Relaxed structures from a DFT study of O on N's site at the threading edge (a-type) dislocation in AlN (P63mc)

They can include metastable forms and reference structures, such as a clean host or a free molecule. Learned potentials proposed many of the starting structures, and made any amorphous part.

The defect in the dipole's cell (Al340N339O, charge -1), relaxed in r2SCAN:
680
Lattice="26.4386 0 -0.0002 1.6211 26.9622 -0.0001 0 0 9.9566" pbc="T T T"
Al 22.249 16.175 0.003
Al 24.034 21.749 0.029
O 23.669 18.75 1.703
N 11.893 8.861 1.845
N 9.048 9.111 1.824
N 21.002 19.164 1.77
N 20.026 21.966 1.799
N 22.135 0.123 1.901
N 18.873 0.187 1.903
N 25.422 0.213 1.901
N 2.293 0.368 1.898
N 15.542 0.407 1.898
N 5.605 0.528 1.897
N 12.217 0.627 1.9
N 8.921 0.717 1.904
N 20.536 2.816 1.897
N 23.747 2.807 1.898
N 0.553 2.895 1.899
N 17.302 2.92 1.899
N 3.835 3.042 1.901
N 13.997 3.124 1.9
N 7.167 3.243 1.895
N 10.624 3.376 1.909
N 19.011 5.538 1.894
N 22.161 5.479 1.892
N 25.311 5.505 1.893
N 2.038 5.613 1.896
N 15.836 5.68 1.897
N 5.214 5.788 1.888
N 12.608 5.928 1.903
N 9.422 6.434 1.891
N 20.685 8.207 1.884
N 23.728 8.18 1.884
N 17.671 8.329 1.884
N 26.774 8.251 1.886
N 3.355 8.407 1.887
N 14.72 8.537 1.878
N 6.314 8.6 1.88
N 22.23 10.893 1.875
N 25.213 10.917 1.876
N 19.265 11 1.877
N 1.735 11.067 1.88
N 16.345 11.211 1.878
N 4.665 11.276 1.881
N 13.457 11.465 1.869
N 7.519 11.596 1.864
N 10.539 11.671 1.856
N 23.716 13.579 1.863
N 20.771 13.65 1.867
N 26.649 13.718 1.869
N 17.872 13.89 1.874
N 3.12 13.952 1.879
N 14.963 14.115 1.876
N 6.024 14.197 1.874
N 9.013 14.314 1.871
N 12.022 14.292 1.871
N 22.253 16.259 1.865
N 25.147 16.332 1.852
N 1.581 16.619 1.873
N 19.393 16.555 1.858
N 4.509 16.835 1.876
N 16.475 16.781 1.876
N 13.52 16.943 1.877
N 7.494 16.968 1.877
N 10.512 17.005 1.877
N 26.372 19.265 1.861
N 18.082 19.429 1.877
N 2.895 19.464 1.874
N 5.919 19.606 1.881
N 15.086 19.593 1.879
N 8.98 19.681 1.883
N 12.045 19.677 1.882
N 24.192 21.776 1.878
N 27.418 22.002 1.874
N 4.179 22.173 1.885
N 16.834 22.183 1.875
N 7.363 22.303 1.889
N 13.675 22.314 1.887
N 10.525 22.353 1.889
N 22.099 24.379 1.914
N 25.488 24.493 1.912
N 2.378 24.673 1.895
N 18.702 24.662 1.889
N 5.662 24.836 1.894
N 15.398 24.881 1.893
N 8.926 24.978 1.896
N 12.151 25.001 1.896
Al 22.137 1.929 2.478
Al 18.904 1.998 2.477
Al 25.385 2.004 2.48
Al 2.221 2.149 2.482
Al 15.61 2.201 2.477
Al 5.519 2.297 2.487
Al 12.27 2.434 2.476
Al 8.922 2.541 2.48
Al 20.572 4.614 2.479
Al 23.739 4.603 2.481
Al 0.48 4.685 2.483
Al 17.391 4.719 2.479
Al 3.659 4.824 2.489
Al 14.157 4.916 2.477
Al 10.82 5.199 2.472
Al 19.138 7.334 2.482
Al 22.197 7.274 2.482
Al 25.27 7.299 2.483
Al 1.895 7.406 2.487
Al 16.115 7.473 2.483
Al 4.917 7.571 2.495
Al 13.16 7.692 2.481
Al 7.906 7.838 2.499
Al 10.385 8.044 2.459
Al 20.718 9.998 2.48
Al 23.727 9.969 2.48
Al 26.734 10.043 2.482
Al 17.742 10.126 2.48
Al 3.265 10.204 2.484
Al 14.816 10.338 2.477
Al 6.206 10.417 2.478
Al 11.933 10.62 2.474
Al 9.049 10.796 2.473
Al 22.227 12.671 2.476
Al 25.216 12.697 2.477
Al 19.26 12.788 2.477
Al 1.727 12.858 2.478
Al 16.35 13.012 2.475
Al 4.647 13.08 2.477
Al 13.444 13.245 2.477
Al 7.544 13.35 2.481
Al 10.516 13.415 2.48
Al 23.722 15.34 2.474
Al 20.747 15.424 2.476
Al 26.654 15.498 2.475
Al 17.87 15.689 2.473
Al 3.108 15.754 2.475
Al 14.954 15.905 2.478
Al 6.032 15.975 2.48
Al 9.011 16.084 2.48
Al 12.003 16.062 2.48
Al 22.266 18.013 2.462
Al 25.112 18.086 2.467
Al 19.463 18.341 2.472
Al 1.481 18.421 2.471
Al 4.442 18.622 2.476
Al 16.534 18.573 2.478
Al 7.466 18.75 2.478
Al 13.545 18.726 2.478
Al 10.511 18.786 2.478
Al 21.297 20.817 2.535
Al 25.855 21.029 2.458
Al 2.625 21.238 2.465
Al 18.33 21.199 2.49
Al 5.801 21.388 2.471
Al 15.216 21.377 2.474
Al 8.954 21.466 2.475
Al 12.089 21.463 2.475
Al 23.866 23.491 2.487
Al 20.329 23.736 2.482
Al 27.204 23.767 2.47
Al 4.057 23.949 2.472
Al 16.993 23.963 2.474
Al 7.321 24.089 2.473
Al 10.54 24.144 2.475
Al 13.747 24.105 2.473
Al 22.125 26.218 2.478
Al 25.419 26.278 2.481
Al 2.293 26.451 2.477
Al 18.783 26.455 2.477
Al 5.6 26.615 2.478
Al 15.458 26.675 2.474
Al 8.917 26.775 2.475
Al 12.173 26.804 2.474
Al 6.702 4.893 2.58
N 10.431 8.013 4.319
N 11.932 10.602 4.348
N 9.054 10.774 4.327
N 23.723 15.327 4.342
N 20.736 15.409 4.349
N 22.262 18.028 4.306
N 25.1 18.082 4.318
N 21.198 20.84 4.295
N 22.138 1.948 4.389
N 18.901 2.019 4.388
N 25.386 2.026 4.388
N 2.226 2.182 4.387
N 15.606 2.231 4.387
N 5.532 2.34 4.391
N 12.265 2.464 4.394
N 8.915 2.573 4.4
N 20.575 4.623 4.382
N 23.741 4.614 4.382
N 0.48 4.698 4.383
N 17.395 4.73 4.383
N 3.667 4.845 4.384
N 14.166 4.93 4.384
N 6.826 5.004 4.363
N 10.832 5.207 4.392
N 19.144 7.327 4.373
N 22.199 7.271 4.374
N 25.271 7.297 4.375
N 1.891 7.4 4.375
N 16.131 7.458 4.37
N 4.901 7.554 4.372
N 7.875 7.748 4.369
N 13.193 7.666 4.361
N 20.714 9.985 4.367
N 23.728 9.959 4.368
N 26.74 10.029 4.369
N 17.735 10.107 4.368
N 3.272 10.185 4.37
N 14.808 10.313 4.367
N 6.212 10.386 4.372
N 22.223 12.658 4.359
N 25.223 12.682 4.36
N 1.741 12.837 4.365
N 19.246 12.768 4.363
N 16.331 12.984 4.367
N 4.664 13.054 4.37
N 13.429 13.225 4.362
N 7.557 13.328 4.357
N 10.51 13.398 4.352
N 26.664 15.478 4.357
N 3.125 15.727 4.366
N 17.848 15.656 4.364
N 14.937 15.884 4.366
N 6.046 15.956 4.365
N 11.994 16.048 4.363
N 9.014 16.071 4.363
N 19.429 18.301 4.36
N 1.505 18.39 4.357
N 4.456 18.608 4.368
N 16.516 18.556 4.366
N 7.471 18.744 4.371
N 13.535 18.717 4.37
N 10.509 18.781 4.371
N 26.016 21.034 4.364
N 2.665 21.243 4.38
N 18.287 21.216 4.375
N 5.813 21.397 4.379
N 15.199 21.382 4.378
N 8.956 21.473 4.378
N 12.084 21.468 4.378
N 23.833 23.512 4.411
N 20.303 23.759 4.384
N 27.218 23.812 4.388
N 4.066 23.978 4.385
N 16.985 23.99 4.386
N 7.326 24.112 4.385
N 13.743 24.123 4.384
N 10.542 24.16 4.383
N 22.118 26.239 4.396
N 25.415 26.297 4.396
N 2.3 26.491 4.387
N 18.774 26.49 4.385
N 5.607 26.651 4.387
N 15.451 26.707 4.388
N 8.92 26.804 4.39
N 12.17 26.829 4.389
Al 5.234 5.789 4.948
Al 12.631 5.936 4.947
Al 9.454 6.506 4.93
Al 9.063 9.063 4.943
Al 22.258 16.286 4.931
Al 26.381 19.264 4.942
Al 24.163 21.583 4.933
Al 22.136 0.131 4.965
Al 18.873 0.202 4.96
Al 25.415 0.223 4.966
Al 2.29 0.395 4.966
Al 15.543 0.434 4.963
Al 5.604 0.56 4.965
Al 8.922 0.736 4.963
Al 12.217 0.651 4.963
Al 20.538 2.825 4.964
Al 23.747 2.817 4.965
Al 0.548 2.91 4.965
Al 17.304 2.936 4.961
Al 3.831 3.065 4.961
Al 14.002 3.146 4.96
Al 7.162 3.298 4.954
Al 10.628 3.398 4.958
Al 19.018 5.541 4.963
Al 22.163 5.484 4.965
Al 25.31 5.511 4.966
Al 2.033 5.619 4.964
Al 15.848 5.684 4.958
Al 20.686 8.203 4.968
Al 23.729 8.178 4.968
Al 26.774 8.248 4.969
Al 17.675 8.318 4.967
Al 3.353 8.399 4.971
Al 14.728 8.516 4.966
Al 6.326 8.571 4.965
Al 11.899 8.839 4.955
Al 22.228 10.887 4.968
Al 25.217 10.911 4.968
Al 19.258 10.987 4.967
Al 1.743 11.055 4.969
Al 16.334 11.189 4.966
Al 4.676 11.255 4.968
Al 13.446 11.445 4.964
Al 7.538 11.567 4.966
Al 10.532 11.646 4.962
Al 20.764 13.646 4.965
Al 23.717 13.579 4.965
Al 26.657 13.709 4.966
Al 3.133 13.932 4.966
Al 17.855 13.866 4.966
Al 14.948 14.095 4.965
Al 6.04 14.176 4.968
Al 9.016 14.3 4.966
Al 12.011 14.274 4.966
Al 25.142 16.349 4.959
Al 19.378 16.53 4.97
Al 1.587 16.602 4.961
Al 4.515 16.819 4.968
Al 16.467 16.762 4.965
Al 13.512 16.929 4.968
Al 7.497 16.958 4.969
Al 10.51 16.996 4.968
Al 23.654 19.093 4.965
Al 20.968 19.183 5.004
Al 18.076 19.422 4.957
Al 2.892 19.456 4.966
Al 5.917 19.603 4.969
Al 15.083 19.585 4.969
Al 8.979 19.68 4.969
Al 12.043 19.674 4.969
Al 20.001 21.96 5.04
Al 27.444 22.025 4.97
Al 4.184 22.188 4.969
Al 16.819 22.193 4.978
Al 7.363 22.314 4.968
Al 13.671 22.322 4.968
Al 10.524 22.361 4.968
Al 22.109 24.374 4.957
Al 25.462 24.466 4.962
Al 2.371 24.701 4.967
Al 18.707 24.688 4.972
Al 5.66 24.861 4.967
Al 15.399 24.904 4.966
Al 8.928 24.996 4.966
Al 12.151 25.017 4.965
N 11.892 8.861 6.824
N 9.048 9.111 6.802
N 13.457 11.465 6.848
N 7.519 11.596 6.842
N 10.539 11.671 6.834
N 20.766 13.637 6.842
N 23.72 13.569 6.84
N 26.65 13.718 6.85
N 9.013 14.313 6.85
N 12.022 14.291 6.849
N 22.252 16.198 6.789
N 25.146 16.34 6.833
N 26.404 19.265 6.833
N 18.075 19.432 6.844
N 22.134 0.123 6.881
N 18.872 0.197 6.878
N 25.42 0.207 6.879
N 2.293 0.367 6.877
N 15.536 0.42 6.876
N 5.605 0.528 6.875
N 12.215 0.629 6.879
N 8.92 0.717 6.883
N 20.537 2.818 6.874
N 23.748 2.806 6.876
N 0.552 2.893 6.877
N 17.301 2.923 6.877
N 3.835 3.042 6.88
N 13.995 3.128 6.878
N 7.167 3.243 6.873
N 10.623 3.377 6.888
N 19.012 5.538 6.872
N 22.162 5.479 6.87
N 25.312 5.504 6.872
N 2.038 5.612 6.874
N 15.835 5.681 6.875
N 5.214 5.788 6.866
N 12.607 5.929 6.881
N 9.421 6.434 6.87
N 20.685 8.206 6.862
N 23.729 8.179 6.862
N 26.775 8.25 6.864
N 17.671 8.328 6.861
N 3.355 8.407 6.866
N 14.72 8.537 6.857
N 6.315 8.599 6.859
N 22.23 10.889 6.852
N 25.215 10.913 6.853
N 19.263 10.996 6.854
N 1.736 11.066 6.858
N 16.345 11.212 6.858
N 4.665 11.276 6.859
N 17.872 13.893 6.857
N 3.121 13.951 6.857
N 14.962 14.115 6.853
N 6.024 14.197 6.853
N 1.586 16.617 6.851
N 19.4 16.567 6.861
N 4.511 16.835 6.855
N 16.474 16.781 6.853
N 13.519 16.942 6.855
N 7.495 16.968 6.856
N 10.512 17.005 6.856
N 23.631 18.911 6.864
N 21.056 19.201 6.889
N 2.905 19.464 6.852
N 5.922 19.607 6.859
N 15.083 19.59 6.86
N 8.981 19.681 6.861
N 12.044 19.677 6.861
N 24.093 21.749 6.916
N 19.935 22.021 6.884
N 27.404 22.001 6.878
N 4.177 22.173 6.87
N 16.812 22.183 6.877
N 7.362 22.303 6.869
N 13.669 22.314 6.869
N 10.523 22.353 6.868
N 22.099 24.391 6.884
N 25.473 24.473 6.881
N 2.375 24.671 6.876
N 18.688 24.702 6.879
N 5.662 24.836 6.873
N 15.395 24.886 6.875
N 8.926 24.978 6.875
N 12.15 25.002 6.875
Al 10.385 8.044 7.437
Al 23.725 15.329 7.441
Al 20.746 15.405 7.444
Al 26.654 15.501 7.448
Al 22.248 17.899 7.426
Al 25.107 18.104 7.441
Al 1.492 18.418 7.444
Al 19.497 18.4 7.435
Al 16.544 18.578 7.448
Al 22.712 20.454 7.398
Al 25.853 21.001 7.435
Al 2.622 21.233 7.448
Al 18.383 21.217 7.409
Al 15.214 21.376 7.448
Al 23.829 23.537 7.443
Al 20.316 23.705 7.417
Al 17.002 23.965 7.439
Al 22.115 26.223 7.445
Al 18.779 26.473 7.446
Al 22.137 1.93 7.455
Al 18.905 2.003 7.453
Al 25.383 2.001 7.457
Al 2.221 2.148 7.46
Al 15.606 2.209 7.454
Al 5.519 2.297 7.465
Al 12.269 2.436 7.454
Al 8.922 2.541 7.458
Al 20.573 4.615 7.457
Al 23.74 4.603 7.458
Al 0.48 4.684 7.461
Al 17.39 4.721 7.457
Al 3.659 4.823 7.468
Al 14.155 4.919 7.455
Al 10.82 5.2 7.451
Al 19.137 7.334 7.46
Al 22.197 7.274 7.459
Al 25.27 7.298 7.461
Al 1.895 7.405 7.465
Al 16.114 7.473 7.461
Al 4.917 7.57 7.474
Al 13.16 7.693 7.459
Al 7.906 7.838 7.477
Al 20.718 9.996 7.457
Al 23.728 9.968 7.457
Al 26.735 10.041 7.46
Al 17.741 10.125 7.458
Al 3.266 10.203 7.462
Al 14.815 10.338 7.455
Al 6.206 10.417 7.456
Al 11.933 10.621 7.452
Al 9.049 10.796 7.452
Al 22.227 12.668 7.451
Al 25.219 12.692 7.454
Al 19.257 12.782 7.454
Al 1.728 12.859 7.457
Al 16.35 13.014 7.455
Al 4.648 13.08 7.455
Al 13.444 13.245 7.455
Al 7.544 13.349 7.459
Al 10.516 13.415 7.458
Al 17.873 15.7 7.453
Al 3.11 15.752 7.453
Al 14.955 15.906 7.454
Al 6.034 15.974 7.458
Al 9.012 16.084 7.458
Al 12.003 16.061 7.458
Al 4.447 18.622 7.454
Al 7.467 18.75 7.456
Al 13.545 18.725 7.455
Al 10.511 18.785 7.456
Al 5.8 21.388 7.452
Al 8.953 21.466 7.454
Al 12.086 21.463 7.453
Al 27.195 23.771 7.451
Al 4.055 23.949 7.452
Al 7.32 24.09 7.452
Al 10.54 24.144 7.453
Al 13.748 24.105 7.45
Al 25.415 26.272 7.452
Al 2.292 26.45 7.457
Al 5.599 26.615 7.457
Al 15.458 26.679 7.45
Al 8.917 26.775 7.454
Al 12.173 26.805 7.452
Al 6.702 4.893 7.559
N 6.826 5.003 9.341
N 16.129 7.459 9.348
N 7.875 7.748 9.347
N 13.193 7.667 9.34
N 10.431 8.013 9.297
N 20.713 9.981 9.345
N 23.73 9.955 9.346
N 26.743 10.025 9.347
N 17.732 10.104 9.346
N 3.273 10.185 9.349
N 14.808 10.315 9.345
N 6.213 10.386 9.35
N 11.932 10.603 9.326
N 9.054 10.774 9.306
N 22.222 12.646 9.337
N 25.23 12.67 9.338
N 1.743 12.837 9.343
N 19.237 12.755 9.34
N 16.333 12.99 9.345
N 4.664 13.055 9.348
N 13.43 13.226 9.34
N 7.557 13.329 9.335
N 10.511 13.398 9.331
N 23.731 15.293 9.322
N 20.725 15.367 9.328
N 26.664 15.479 9.331
N 3.123 15.728 9.345
N 17.858 15.674 9.342
N 14.941 15.887 9.344
N 6.045 15.957 9.344
N 11.995 16.048 9.342
N 9.014 16.072 9.342
N 22.241 17.835 9.286
N 25.101 18.081 9.313
N 1.492 18.392 9.338
N 19.476 18.362 9.324
N 4.449 18.61 9.348
N 16.539 18.562 9.348
N 7.469 18.745 9.35
N 13.542 18.716 9.349
N 10.511 18.781 9.349
N 18.355 21.199 9.349
N 18.9 2.028 9.366
N 22.139 1.955 9.366
N 25.387 2.028 9.365
N 2.224 2.179 9.366
N 15.605 2.236 9.366
N 5.531 2.338 9.37
N 12.265 2.464 9.372
N 8.915 2.572 9.378
N 20.575 4.626 9.36
N 23.742 4.616 9.36
N 0.481 4.698 9.361
N 17.394 4.732 9.361
N 3.667 4.843 9.363
N 14.165 4.931 9.363
N 10.832 5.207 9.371
N 19.142 7.327 9.351
N 22.199 7.271 9.352
N 25.272 7.296 9.353
N 1.893 7.399 9.354
N 4.901 7.554 9.35
N 22.615 20.516 9.356
N 25.835 20.994 9.355
N 2.615 21.237 9.357
N 5.799 21.395 9.359
N 15.216 21.376 9.357
N 8.954 21.473 9.357
N 12.089 21.467 9.357
N 23.805 23.585 9.376
N 20.327 23.784 9.357
N 27.189 23.799 9.365
N 4.056 23.973 9.363
N 16.999 23.986 9.363
N 7.323 24.111 9.363
N 13.747 24.12 9.362
N 10.542 24.159 9.362
N 22.111 26.262 9.372
N 25.415 26.308 9.368
N 2.294 26.482 9.366
N 18.776 26.51 9.364
N 5.604 26.647 9.365
N 15.453 26.706 9.367
N 8.919 26.803 9.368
N 12.171 26.827 9.368
Al 22.137 0.142 9.941
Al 18.875 0.22 9.941
Al 25.416 0.227 9.945
Al 2.287 0.391 9.945
Al 15.539 0.443 9.942
Al 5.602 0.557 9.943
Al 8.922 0.734 9.941
Al 12.217 0.65 9.941
Al 20.538 2.83 9.943
Al 23.749 2.82 9.944
Al 0.549 2.91 9.944
Al 17.303 2.94 9.94
Al 3.83 3.063 9.939
Al 14 3.149 9.939
Al 7.162 3.297 9.932
Al 10.628 3.398 9.937
Al 19.017 5.542 9.941
Al 22.164 5.484 9.944
Al 25.311 5.511 9.944
Al 2.034 5.619 9.943
Al 15.847 5.685 9.936
Al 5.234 5.788 9.927
Al 12.631 5.937 9.926
Al 9.454 6.506 9.908
Al 20.686 8.2 9.946
Al 23.73 8.176 9.946
Al 26.775 8.245 9.947
Al 17.674 8.316 9.946
Al 3.354 8.399 9.949
Al 14.728 8.518 9.944
Al 6.326 8.57 9.944
Al 11.899 8.839 9.933
Al 9.063 9.063 9.921
Al 22.228 10.878 9.947
Al 25.22 10.903 9.947
Al 19.254 10.98 9.947
Al 1.744 11.054 9.947
Al 16.335 11.191 9.944
Al 4.676 11.256 9.946
Al 13.446 11.446 9.942
Al 7.539 11.567 9.944
Al 10.532 11.647 9.94
Al 20.755 13.617 9.945
Al 23.723 13.553 9.944
Al 26.658 13.707 9.943
Al 3.133 13.932 9.945
Al 17.86 13.873 9.94
Al 14.948 14.096 9.944
Al 6.04 14.177 9.947
Al 9.016 14.3 9.944
Al 12.011 14.275 9.945
Al 25.139 16.329 9.936
Al 19.401 16.545 9.924
Al 1.585 16.601 9.94
Al 4.514 16.819 9.947
Al 16.47 16.764 9.944
Al 13.513 16.928 9.947
Al 7.497 16.959 9.947
Al 10.51 16.996 9.947
Al 23.583 18.915 9.868
Al 21.096 19.125 9.85
Al 26.369 19.249 9.938
Al 18.098 19.409 9.95
Al 2.881 19.453 9.946
Al 5.913 19.603 9.949
Al 15.091 19.58 9.947
Al 8.978 19.68 9.948
Al 12.046 19.673 9.947
Al 27.363 22.004 9.939
Al 19.858 22.11 9.925
Al 4.158 22.182 9.945
Al 16.824 22.192 9.937
Al 7.357 22.312 9.946
Al 13.678 22.319 9.945
Al 10.525 22.36 9.946
Al 22.12 24.428 9.947
Al 2.359 24.689 9.946
Al 18.69 24.73 9.937
Al 5.655 24.856 9.945
Al 15.4 24.903 9.941
Al 8.927 24.994 9.944
Al 12.153 25.015 9.943
Al 25.457 24.491 9.955
